Computed values

- Al_n (n = 6) on bare rutile-phase TiO2(110), most stable structure located, not reacted with the substrate: rev-vdW-DF2 (remark: the same calculation in r2SCAN+rVV10 missed its lab check; a much lower form counts as reacted only by a slightly stretched bond; includes a change of depth between the clusters; rests on an intact structure that is metastable against reacting with the surface; depends on the slab's thickness) energy to split into supported clusters of 4 and 2 atoms -4.53 eV, energy to split into supported clusters of 3 and 3 atoms -4.39 eV
- Ti_6 supported on CH3-passivated Si(111), every top-layer Si atom capped by a single CH3, most stable structure located, not reacted with the substrate: rev-vdW-DF2 (remark: the same calculation in r2SCAN+rVV10 missed its lab check; may include a change of the surface itself; includes a change of depth between the clusters; rests on an intact structure that is metastable against reacting with the surface) energy to split into supported clusters of 4 and 2 atoms 3.79 eV
- Mn_6 on clean RuAl(110), most stable structure located, not reacted with the substrate: RPBE (remark: the same calculation in r2SCAN+rVV10 missed its lab check; a larger cell may hold a lower, longer shape) energy to split into supported clusters of 4 and 2 atoms 0.42 eV